{"formula": "grain boundary diffusion of Ar along the Σ5 (210)[001] symmetric tilt grain boundary in fcc Rh", "xc": "RPBE", "remark": "the same calculation in r2SCAN missed its lab check", "energy of the substitutional Ar above the most stable state of Ar there [eV]": 0.49, "energy of the pair of substitutional Ar and a vacancy on Rh sites above the most stable state of Ar there [eV]": 0.00, "energy of the Ar interstitial or interstitialcy above the most stable state of Ar there [eV]": 1.47}